r2SCAN+rVV10 predicts that a shorted capacitor of polar (Pca21) Hf0.5Zr0.5O2 (111) between Ru(0001) electrodes (6 cation planes thick, ordered alloy, hcp Ru strained to fit the film, abrupt single-domain model, polarization counted from cubic fluorite, with 1/2 H added for each outermost cation at its top interface) (remark: not checked against measurements) has a polarisation-induced change in mean electron barrier Δφ_n (both interfaces, up state minus down state) of -0.08 eV, an energy difference between polarization states (up minus down) of -0.21 J m⁻² and a top-electrode voltage at which both polarization states are equally stable (to first order) of 0.31 V.